Calculations on MnFe5Al4 in P4/mmm with LDA (remark: doubtful) yield a formation energy of -0.35 eV/atom.

With r²SCAN+rVV10, we obtain for the titanium tin platinum selenide TiSn2Pt2Se10 in P3m1 (+2.4% [1-100] uniaxial strain) a lattice constant a of 3.804 Å, a lattice constant c of 28.69 Å, a density of 6.868 g/cm³, a mean distance to the nearest neighbour of 2.604 Å, a shortest distance from Sn to its first shell of neighbours of 2.691 Å and a longest distance from Sn to its first shell of neighbours of 2.725 Å.

With vdW-DF-C09, we obtain for V2Sn3S3Se7 in P3m1 a net magnetic moment of 0.15 μB/atom.

Calculations on BiAsTe3 in P21/m with PBEsol yield a mean electron effective mass of 0.16 m_e.

With PBEsol, we obtain for NbCo2Cu in I4/mmm a bulk modulus of 232 GPa.

Calculations on Cu3As2O8 in P-1 with PBEsol+DMFT (remark: not the ground state) yield a largest lasting moment of a d shell in the paramagnet of 0.900 μB and a largest instantaneous moment of a d shell of 0.959 μB.

With WC, we obtain for the Zr-Pt-Cu compound Zr4PtCu in I422 (biaxially strained by -2% in the (100) plane) a density of states within about 0.2 eV of the Fermi level of 1.136 states/eV per atom.

Calculations on K2ZrCl4Br2 in I4/m with r²SCAN yield a volume of 30.1 Å³/atom.

With PBEsol, we obtain for Hf2Pt2Co2ZnGa in P-4m2 (+2.25% [110] uniaxial strain) a net magnetic moment of 0.23 μB/atom.

With r²SCAN, we obtain for the magnesium tin cadmium selenide Mg2SnCdSe4 in C2/m (under biaxial strain of +1.5% in the (010) plane, other dimensions fixed) a calculated band gap of 0.57 eV.

Calculations on the Ba-Pt-Cu-Sn compound Ba2Pt3CuSn4 in P-4m2 with r²SCAN+D3(BJ)+SOC yield a density of states within about 0.2 eV of the Fermi level of 0.468 states/eV per atom.

With HSE06, we obtain for ordered W0.75Mo0.25O3 in I4mm (biaxially strained by +1% in the (110) plane) a calculated band gap of 1.46 eV.